DFT results

r²SCAN+rVV10 gives the molybdenum oxydichloride(100) surface (C2/m) a surface energy of 0.1 J/m2. r²SCAN+rVV10 predicts that the NaCdBi(201) surface (Pnma) has a surface energy of 0.4 J/m2.